Crystal & Case & Method & Remark & Surface work function prior to functionalisation [eV] \\
\hline
bare Ir(111) surface & ordered monolayer of the thiol C11H24S (R-SH → RS* + ½ H2, R = undecyl), 5.24 × 10¹⁴ molecules/cm², 1 per cell & rev-vdW-DF2 & not checked against measurements & 5.79 \\
bare Al(111) & ordered monolayer of the thiol C11H24OS (R-SH → RS* + ½ H2, R = 11-hydroxyundecyl), 3.63 molecules per nm², 1 per cell & r2SCAN+rVV10 on rev-vdW-DF2 geometries & not checked against measurements & 4.17 \\
bare Mo(110) surface & ordered monolayer of the carboxylic acid C8H8O2 (R-COOH → RCOO* + ½ H2, R = benzyl), 4.09 × 10¹⁴ molecules/cm², 2 per cell & optB88-vdW on rev-vdW-DF2 geometries & not checked against measurements; noisy by about 0.05 eV & 4.85 \\
bare Ti(0001) & ordered monolayer of the thiol C10H5F17S (R-SH → RS* + ½ H2, R = 1H,1H,2H,2H-perfluorodecyl), 2.25 molecules per nm², 1 per cell & rev-vdW-DF2 & not checked against measurements; r2SCAN+rVV10's magnetism here may be an artefact & 4.57 \\